DFT results

LaHfAu$_{2}$Ga$_{2}$ (Amm2), neutral Hf on the Ga site (Hf$_{\mathrm{Ga}}$), 24-site supercell, all Δμ = 0 relative to the elemental phases by hybrid DFT (HSE06) (remark: doubtful: it includes the strain energy of another functional's geometry) → formation energy 2.12 eV
PdNb2S4Se2 (C2/m), sheet, 2 layers by DFT (LDA) → workfunction 5.62 eV
MgSnZn$_{2}$O$_{4}$ (Cm), Au-for-Zn substitution (Au$_{\mathrm{Zn}}$) (site 2 of 2), 1 out of 8 by DFT (r2SCAN) (remark: doubtful: it includes the strain energy of another functional's geometry) → ΔE$_{sub}$ 2.32 eV
Ba$_{4}$Ca$_{2}$FeRuSe$_{12}$ (C2/m) by DFT (PBEsol) → mean interatomic distance between ruthenium and its 6 nearest neighbouring atoms 2.533 Å, mean interatomic distance between iron and its 6 nearest neighbouring atoms 2.596 Å
NiCu, (001) film, about 8 Å thick ({10-11} on the underlying hexagonal axes), with Pt for the outermost Cu by vdW-DF-cx → total magnetic moment per atom 0.22 μ_B/atom
V$_{2}$W$_{3}$C$_{2}$N$_{3}$ (P3m1), Sb-for-W substitution (Sb$_{\mathrm{W}}$) (site 3 of 3), 1 out of 12 by HSE12 → D(E) averaged from about 0.4 eV below to about 0.4 eV above E$_{F}$ 0.145 states/eV per atom
BaRhTeO6 (P312) by MACE-MPA-0 (machine-learned potential) → formation enthalpy -1.65 eV atom⁻¹
Mo$_{2}$Ni(101) surface (I4/mcm), 9.2 Å thick by MACE-MPA-0 (machine-learned potential) → surface energy 2.51 J/m^2
AuAgC4N4 (P2/c), Hg substituting for Ag, 1 in 4 by DD-r2SCANH (remark: doubtful: the result may have an error that comes from the set-up or the analysis) → calculated largest eigenvalue gap in the neighborhood of the Fermi level 3.177 eV
florenskyite (TiFeP) by HSE12s → D(E) averaged from about 0.4 eV below to about 0.4 eV above E$_{F}$ 0.511 states/eV per atom
Sn$_{3}$S$_{4}$Se$_{2}$, As-for-Se substitution (As$_{\mathrm{Se}}$) in a sheet, dopant: As, 16.7% by DFT (r2SCAN) (remark: doubtful) → workfunction 6.28 eV
Ba$_{6}$ZrS$_{8}$ (Fm$\bar{3}$m), neutral vacant S site (Va$_{\mathrm{S}}$) (6-fold site), 30-atom host supercell by DFT (r2SCAN) (remark: doubtful) → net spin magnetisation per cell 0.250 μ_B, largest atomic spin magnetic moment 0.007 μ_B
SrTiO3 (R-3c) by DFT (PBEsol) → lattice parameter a 5.505 Å, unit-cell edge length c 13.44 Å
CoPt2Ge4 (C2/m) by SevenNet-l3i5 (machine-learned potential) (remark: without LO-TO splitting) → maximum zone-center phonon frequency (no LO-TO splitting) 257 1/cm
PdRh$_{2}$S$_{4}$ (I4$_{1}$/amd) by DFT (r2SCAN) → D(E) averaged from about 0.4 eV below to about 0.4 eV above E$_{F}$ 0.583 states/eV per atom
D022 VPd$_{3}$ (I4/mmm), Ag-for-Pd substitution (Ag$_{\mathrm{Pd}}$) (site 1 of 2), 1 out of 24 by PET-OMat-S (machine-learned potential) → ΔE$_{sub}$ 0.65 eV
Sc$_{2}$NbZn(110) surface (P4/mmm), 6.5 Å thick by DFT (r2SCAN) → D(E) averaged from about 0.2 eV below to about 0.2 eV above E$_{F}$ 0.982 states/eV per atom
CoNiCu$_{3}$ (R3m) by EAM (force field) → Hill shear modulus 63.26 GPa, isotropic Young's modulus in the Voigt–Reuss–Hill (VRH) scheme 164.1 GPa, C$_{11}$ 246.5 GPa, C$_{12}$ 93.74 GPa, C$_{13}$ 69.11 GPa, C$_{33}$ 254.4 GPa
Y$_{5}$Ni$_{2}$Te (Fmmm), Br-for-Te substitution (Br$_{\mathrm{Te}}$), 1 out of 4 by DFT (PBEsol) → D(E) averaged from about 0.4 eV below to about 0.4 eV above E$_{F}$ 1.008 states/eV per atom
Y8SnSb3Te4 (R-3m), neutral Te-on-Sb antisite, 32-atom cell by DFT (LDA) → D(E) averaged from about 0.4 eV below to about 0.4 eV above E$_{F}$ 0.404 states/eV per atom
chalcopyrite AgInS$_{2}$ (I$\bar{4}$2d), Au-for-In substitution (Au$_{\mathrm{In}}$), 1 out of 8 by vdW-DF-cx (remark: doubtful: it includes the strain energy of another functional's geometry) → ΔE$_{sub}$ 2.87 eV
CaMgCu (Pbcm) by DFT (PBEsol) → D(E) averaged from about 0.4 eV below to about 0.4 eV above E$_{F}$ 0.515 states/eV per atom
Zr$_{3}$Zn$_{4}$In$_{2}$ (C2/m) by r2SCAN+D3(BJ)-ATM → V/N 18.4 Å³/atom
LaAuAs (P6$_{3}$/mmc), Si-for-As substitution (Si$_{\mathrm{As}}$), 1 out of 8 by vdW-DF-cx → D(E) averaged from about 0.4 eV below to about 0.4 eV above E$_{F}$ 0.638 states/eV per atom